When KHgAs (P63/mmc) is calculated with r2SCAN+rVV10, the ΔE_f is -0.5 eV atom⁻¹.

We ran r2SCAN on YHgIn2 (P4/mmm) and found that its ΔE_f is -0.5 eV atom⁻¹.

We ran r2SCAN on Ti3V2Zn (P4/mmm) and found that its ΔE_f is -0.1 eV atom⁻¹.

We ran r2SCAN+rVV10 on C16H11Cl3O5 (P-1) and found that its ΔE_f is -0.3 eV atom⁻¹.